aminated m-HfO₂(001) with 3.8 bridging NH₂/nm² and 3.8 bridging OH/nm², reaction N-H* + MoO2Cl2 → N-MoO2Cl* + HCl, cell footprint 1.06 nm²
functional: r2SCAN+rVV10
remark: not checked against measurements; the slab has a lower form
reaction energy (from the separated reactants to the adsorbed products): -1.27 eV
reaction energy (from the separated reactants to the separated products): -0.62 eV
desorption energy of the gaseous product: 0.65 eV